Calculated properties

Q: What does GW (G0W0 from PBE) give for Pb<sub>2</sub>HfTiO<sub>6</sub> in R3m?
A: The calculated smallest direct gap is 3.889 eV.

Task: estimate the HSE06 result for K<sub>3</sub>PCl<sub>6</sub> in Fm-3m.
Answer: calculated smallest direct gap 3.849 eV